Computed values

unsupported 7-cation-layer slab model of the (0001) surface of α-Al2O3 (corundum, R-3c), indexed on a 4.8 × 4.8 × 13.0 Å cell, 2×2 cell, bare, doped with 1 La for Al per 78 Å² cell, dopants in the outermost cation layer
functional: r2SCAN+rVV10
remark: not checked against measurements
mean bond-vector displacement upon doping in cation plane 7 from the face nearest the dopants: 0.00 Å

wurtzite GaN (P63mc), Zn on Ga's site next to interstitial F, charge -1, spin 1/2, about Cs symmetry, nucleus: Ga with 4 N at 1.94 to 1.95 Å, 4.14 Å from the atom with the most spin, mean of 2 alike
functional: DD-PBE0 on HSE06 geometries
nuclear quadrupole coupling constant (NQCC) of gallium-69: 1.69 MHz
∫(ρ↑ − ρ↓) dV over the atom's Voronoi cell: 0.003 electrons

Pbcn-phase HfO2 with Sc substituting 6.25% of the cations, compensated by O vacancies at 1.56% of O sites, clamped to the polar phase's (001) plane at -1% biaxial strain, in its own lowest orientation, one quasi-random Hf30Sc2O63 cell
functional: r2SCAN
remark: not checked against measurements
ΔE relative to the polar Pca2_1 film: 33.8 meV per formula unit

individual lead adatom on the surface of monolayer 1T-SnS2
functional: transition-state theory on PBEsol with r2SCAN+rVV10's prefactor
remark: the same calculation in r2SCAN+rVV10 missed its lab check on barriers
rate constant k_hop(25 °C) per path, easiest direction: 1.1e+07 s⁻¹
rate constant k_hop(100 °C) per path, easiest direction: 1.3e+08 s⁻¹
rate constant k_hop(250 °C) per path, easiest direction: 2.3e+09 s⁻¹
rate constant k_hop(400 °C) per path, easiest direction: 1.1e+10 s⁻¹